Computed values

amorphous InGaZnO4 (quenching rate = 3 K/ps) with one O atom replaced by N (charge -1, as a nitride ion, with N bonded to Ga at 1.89 Å, Ga at 1.94 Å, Ga at 1.95 Å, Ga at 2.11 Å) was studied in r²SCAN (remark: a learned potential made the glass), where its highest harmonic vibrational frequency of the defect atoms (host fixed) equals 679 cm⁻¹ and its Bader charge on that N atom equals -1.64 e.